TaTiNbW<sub>4</sub>Cr [R-3m], R-3m ordering, 0% unlike pairs by OFR2 (remark: doubtful: it includes the strain energy of another functional's geometry) → E<sub>form</sub> 0.03 eV per atom